Within PBEsol, ScInN2 in P3m1 (under biaxial strain of -2% in the (0001) plane) is found to have a C33 of 204.1 GPa, a C44 of 39.45 GPa, an elastic strain energy of 8.294 meV per atom, a mean in-plane normal stress in the tension-positive convention of -4.590 GPa, a Poisson's ratio (Hill) of 0.363 and a polycrystalline longitudinal sound velocity of 6.347 km/s.
Within PBE, β-LiPb in Pm-3m (remark: without LO-TO splitting) is found to have a top zone-centre optical mode of 241 cm^-1.
Sn2Cu in P-3m1 was studied in PBEsol, where its theoretical density equals 7.802 g cm⁻³, its average nearest-neighbor distance ⟨dNN⟩ equals 2.664 Å, its a-axis length equals 3.565 Å, its lattice parameter c equals 5.821 Å and its ⟨dNN⟩ (Sn site, 12-fold coordination) equals 3.246 Å.
Within r2SCAN, YGa2 in P6/mmm (+1.2% biaxial strain in the (0001) plane) is found to have a DOS within ~0.2 eV of EF of 0.405 states/eV per atom, a mean magnitude of the group velocity on the Fermi surface of 6.530 10⁵ m/s, an unscreened plasma energy averaged over polarisation directions of 4.883 eV, a ħω_p,ab of 5.183 eV, a c-axis Drude plasma frequency of 4.221 eV and an orientation-averaged ρλ product of 15.10 10⁻¹⁶ Ω m².
Within PBEsol, RuRhAgAl in F-43m is found to have a DOS within ~0.2 eV of EF of 1.165 states/eV per atom, a mean magnitude of the group velocity on the Fermi surface of 2.900 10⁵ m/s, a GH of 67.39 GPa, a Young's modulus (Voigt–Reuss–Hill average) of 182.2 GPa, a C11 of 244.0 GPa and a C12 of 185.3 GPa.
Ge3Si in P-4m2 (+3% uniaxial strain along [001]) was studied in PBEsol, where its C44 equals 61.68 GPa, its elastic strain energy equals 6.223 meV per atom, its longitudinal stress in uniaxial tension (+) or compression (−) equals 3.097 GPa, its Poisson's ratio (Hill) equals 0.201, its polycrystalline longitudinal sound velocity equals 5.520 km/s and its polycrystalline transverse sound velocity equals 3.378 km/s.
kotulskite (palladium monotelluride) was studied in PET-OMAD-S (machine-learned potential) (remark: without LO-TO splitting), where its top zone-centre optical mode equals 189 cm^-1.
Zn4SeS3 in P-43m was studied in PET-OMAD-S (machine-learned potential), where its formation energy equals -0.78 eV/atom.